Computed values

We ran HSE06 on cubic cesium hexabromoselenate(IV) (Fm-3m, No. 225) and found that its computed band-gap energy is 2.47 eV.
We ran r2SCAN on tetragonal Rb3MgH5 (rubidium magnesium hydride) (P4/mmm, No. 123) and found that its computed band-gap energy is 3.65 eV.